According to rev-vdW-DF2, RhO(MeCp) adsorbed on Rh(111) (remark: this method missed its lab check) has a reaction energy to form it from solid rhodium and gaseous CH₄, H₂O and H₂ of 5.90 eV.